Computed values

At the DFT-PBEsol level, a C-on-N substitution (next to 1 Al and 3 Ga) in rhombohedral ordered Ga₀.₅Al₀.₅N (R3m, No. 160) (site fraction 1/14) (remark: doubtful: it includes the strain energy of another functional's geometry) shows a substitution energy of 4.2 eV.

According to PBE+D3(BJ), a sheet of monoclinic InSe (C2/m) (2 layers) has a VBM depth below vacuum of 5.5 eV.

At the r²SCAN+D4 level, the cotunnite-type calcium dihydride(100) surface (Pnma, No. 62) (8.9 Å thick layer) shows a calculated bandgap energy of 3.7 eV.

According to DFT-PBEsol, cubic MgCr₂Se₄ (Fd3̄m, No. 227) has a cell volume per atom of 21 Å3/atom.

According to SCAN, orthorhombic Nb₂WTaMo (Amm2, No. 38) has an average DOS within approximately ±0.4 eV of the Fermi level of 0.741 states/eV per atom.

According to DFT-PBEsol, LiTaO3 (C2/m) has a mean separation ⟨d⟩ between tantalum and its 6 closest neighbors of 1.989 angstrom.

At the TPSS level, the (110) surface plane of orthorhombic tridymite (silicon dioxide) (C222₁, No. 20) (13.2 Å thick layer) shows a VBM depth below vacuum of 6.5 eV. In the lab, SiO2 (amorphous) shows an ionisation energy of 9.4 eV.

According to r²SCAN+rVV10, a sheet of TiSnS4 (P2/m) (2 layers) has a calculated bandgap energy of 0.3 eV.

At the DFT (r2SCAN) level, an Ag-on-Cd substitution in rhombohedral ordered Cd₀.₅Zn₀.₅O (R3m, No. 160) (site fraction 1/7) shows a net spin magnetic moment per cell of 1 μB and a maximum site-projected spin moment of 0.267 μB.

According to r²SCAN+rVV10, a neutral O interstitial in cubic BaSnO3 (Pm-3m) (40-atom cell, from the pure elements) (remark: doubtful: it includes the strain energy of another functional's geometry) has an E_form of 1.5 eV.

According to PET-OMat-S (machine-learned potential), MnFeGe2 (P21) has an arithmetic mean of the Voigt and Reuss shear moduli of 75.27 GPa and a polycrystalline Young's modulus (Hill) of 186.8 GPa.

According to r²SCAN+rVV10, the NaCl-type rubidium hydride(110) surface (6.3 Å thick layer) has a VBM depth below vacuum of 3.2 eV.